formula	case	functional	remark	result
atomic I adlayer on Al-terminated θ-CuAl2(001)	in-plane cell area 1.46 nm²	rev-vdW-DF2	-	electron work function at a surface coverage of 0.7 nm⁻² 4.47 eV; Δq_Bader per adsorbate (mean, negative for electron gain) at 0.7 nm⁻² -0.72 e; electron work function at a surface coverage of 1.4 nm⁻² 4.43 eV; Δq_Bader per adsorbate (mean, negative for electron gain) at 1.4 nm⁻² -0.72 e; electron work function at a surface coverage of 2.7 nm⁻² 4.51 eV; Δq_Bader per adsorbate (mean, negative for electron gain) at 2.7 nm⁻² -0.71 e
a free-standing (110) film of 12 cation layers cut from anatase (I41/amd) TiO2	with 1 H2O taken up on each face per 25 Å² cell	r²SCAN+rVV10	not checked against measurements; sensitive to the arrangement of H; the k-mesh can miss a band edge	E_vac − E_CBM(bulk) averaged over both faces 5.33 eV
surface step SiCl2OC(CH3)(CHC(CH3)(O))* → SiClOC(CH3)(CHC(CH3)(O))* + Cl* on the Co/Si-terminated CoSi(100) surface	-	harmonic transition-state theory on rev-vdW-DF2	this method missed its lab check on barriers	log10 of the forward rate coefficient in s⁻¹ at 200 °C 9.3; log10 of the forward rate coefficient in s⁻¹ at 300 °C 9.9; log10 of the forward rate coefficient in s⁻¹ at 400 °C 10.3; log10 of the backward rate constant in site⁻¹ s⁻¹ at 300 °C and unit coverages 11.7
Si(100)-(2×1):OH,H with one OH and one H per dimer and the OH groups aligned along one side of the row	reaction O-H* + O-Hf(NEtMe)3* → (O)2Hf(NEtMe)2* + HNEtMe (later ligand exchange; following O-H* + Hf(NEtMe)4 → O-Hf(NEtMe)3* + HNEtMe; the grafted Hf is bonded to one O of the surface), A = 1.18 nm² per surface cell	rev-vdW-DF2//r²SCAN+rVV10	r2SCAN+rVV10 missed its lab check on barriers; may be largely strain	activation energy barrier (E_a) 0.19 eV; activation energy of the reverse reaction starting from the adsorbed products 1.10 eV; energetic span δE, max(E_j − E_i) with state j after state i, desorption included 0.87 eV
a-Si3N4 with 4.3 NH2/nm² and 4.3 NH/nm²	(1-ethyl-1,4-cyclohexadiene)(ethylbenzene)ruthenium adsorbed on a full inhibitor layer of acetic acid (bound by AcOH + NH2* → C2H3O2* + NH3; 4.3 per nm²), A = 1.16 nm² per cell	rev-vdW-DF2//r²SCAN+rVV10	not checked against measurements; crowded by its periodic images; one patch of a glass that a learned potential made; the slab has a lower form	E_ads of the molecule (negative = bound) -0.83 eV
wurtzite AlN with 8.33% Ca and 8.33% Si on the cation sublattice	film orientation (0001), -3% biaxial strain, Al40Ca4Si4N48 simulation cell, one quasi-random structure	r²SCAN+rVV10	this method missed its lab check	ε_∞ perpendicular to c 4.30; electronic dielectric constant along [0001] 4.56
octafluorocyclobutane adsorbed on bare Cu(111)	associative (non-dissociative) adsorption at 1.14 nm⁻²	r²SCAN+rVV10	-	net Bader charge of the adsorbate -0.09 e; change in surface work function due to the adsorbate -0.22 eV
Hf in place of one Mo atom 2.4 Å below the Si-terminated hexagonal MoSi2(10-11) surface	-	r²SCAN+rVV10 on rescaled rev-vdW-DF2 geometries	the same calculation in rev-vdW-DF2 missed its lab check on pure metals	E_sub (Hf replacing Mo, solid Hf and Mo as references) 0.46 eV; segregation energy relative to the equivalent site 4.6 Å below the surface (negative if this site is favored) 0.17 eV